| Compound | System | Functional | Remark | Zero-point correction to the transition-state energy (relative to the separated reactants) [eV] |
|---|---|---|---|---|
| TiN(111) slab with F adatoms filling all the positions that would continue the N sublattice | reaction F* + Hf(NEtMe)4 → NEtMe* + HfF(NEtMe)3 (Hf(NEtMe)4 = tetrakis(ethylmethylamido)hafnium), 0.93 nm² of surface per supercell | r2SCAN+rVV10 | a structure isn't fully relaxed; crowded by its periodic images | 0.11 |
| amorphous WO3 with 4.1 OH per nm² (a model of tungsten's native oxide), carrying the product of MoO2(acac)2 → MoO2(acac)* + acac* | reaction MoO2(acac)* + H2 → MoHO2* + Hacac, 1.46 nm² of surface per supercell | r2SCAN+rVV10 | one patch of a glass that a learned potential made; the precursor's own reaction is doubtful | 0.13 |
| clean Pt(111) | reaction C6H17N2Si* + H2O → SiMe2(NMe2)2 + OH* at a full inhibitor layer of bis(dimethylamino)dimethylsilane (bound by SiMe2(NMe2)2 → SiC6H17N2* + ½ H2; 1.2 per nm²), 1.67 nm² of surface per supercell | r2SCAN+rVV10 | - | -0.08 |
| wurtzite-type CoO(0001) surface with a bridging OH coverage of 5.7 nm⁻² (model of the native oxide of Co) | reaction C4H12NOSi* + H2 → C4H13NOSi + H* at a full inhibitor layer of bis(dimethylamino)dimethylsilane (bound by SiMe2(NMe2)2 + H* → SiC4H12N* + C2H7N; 2.8 per nm²), 1.40 nm² of surface per supercell | r2SCAN+rVV10 | - | 0.10 |
| non-crystalline SiO₂ with 4.1 surface OH groups per square nanometer | reaction O-H* + Cu(hfac)2 → O-Cu(hfac)* + Hhfac (Cu(hfac)2 = bis(hexafluoroacetylacetonato)copper), 2.90 nm² of surface per supercell | r2SCAN+rVV10 | one patch of a glass that a learned potential made; the slab has a lower form | -0.10 |
| amorphous Si3N4 with 4.3 NH2 and 4.3 NH per nm² | reaction N-H* + Cu(dmap)2 → N-Cu(dmap)* + Hdmap (Cu(dmap)2 = bis(1-dimethylamino-2-propoxo)copper), 2.33 nm² cell | r2SCAN+rVV10 | one patch of a glass that a learned potential made; the slab has a lower form | -0.01 |
| Si₀.₅Ge₀.₅(100) carrying OH on the Si and H on the Ge of each dimer, alternately on either side of the row | reaction O-H* + Ru(EtCp)2 → O-Ru(EtCp)* + EtCpH (Ru(EtCp)2 = bis(ethylcyclopentadienyl)ruthenium), 1.22 nm² of surface per supercell | r2SCAN+rVV10 | one random arrangement of the alloy | -0.01 |